Q: What does DFT-HSE06 give for a Si dangling bond (backed by three O) with added F near the interface of nitrided SiO2 on Si(110) (6.1 Å into the amorphous SiO2 from interface 1) (remark: one site in one model; the site was built around H, so may be tight; a lower structure may be missing; not checked against measurements)?
A: The binding energy (positive if bound) relative to a free F atom (charge 0 before and after) is 6.92 eV, the binding energy (positive if bound) relative to a free F atom (Fermi level at the VBM of Si) is 6.55 eV, the binding energy (positive if bound) relative to a free F atom (Fermi level at mid-gap of Si) is 6.92 eV and the binding energy (positive if bound) relative to a free F atom (Fermi level at the CBM of Si) is 6.92 eV.